Calculated properties

Crystal; Symmetry; Case; Method; Frequency below which heat is carried (50%) [cm-1]; Frequency below which heat is carried (90%) [cm-1]
α-Fe2O3; R-3c; at 600 K; r2SCAN+U; 86; 241